| compound | case | method | remark | result |
|---|---|---|---|---|
| pristine TiN(100) | reaction [C6H6N]* + Ru(EtCp)(NC4H4) → EtCp* + [C6H6N]Ru(NC4H4) (Ru(EtCp)(NC4H4) = (ethylcyclopentadienyl)(pyrrolyl)ruthenium) at a full inhibitor layer of aniline (bound by aniline → C6H6N* + ½ H2; 4.5 per nm²), in-plane cell area 1.78 nm² | r2SCAN+rVV10 | not checked against measurements; from a constrained structure, not a true saddle; its electronic state is in doubt | activation barrier (from the adsorbed state) 6.53 eV |
| amorphous HfO2 with 6.7 OH/nm² | reaction O-H* + Hf(OiPr)4 → O-Hf(OiPr)3* + iPrOH (Hf(OiPr)4 = tetraisopropoxohafnium) at a full inhibitor layer of (dimethylamino)trimethylsilane (bound by SiMe3(NMe2) + H* → SiC3H9* + C2H7N; 2.5 per nm²), less one molecule per cell,, at a gas pressure of 10 Pa, in a 1.19 nm² simulation cell | transition-state theory on r2SCAN+rVV10 | not checked against measurements; one patch of a glass that a learned potential made; with estimated vibrations | log10 of the net rate per site in s⁻¹, ignoring competing reactions (150 °C) 4.1; log10 of the net rate per site in s⁻¹, ignoring competing reactions (250 °C) 3.9; log10 of the net rate per site in s⁻¹, ignoring competing reactions (350 °C) 2.8 |